Calculated properties

formula, space group, method, calculated band gap [eV]
LiGaC, P63/mmc, HSE06@PBE, 1.9
RuIr3O8, Immm, vdW-DF, 0.0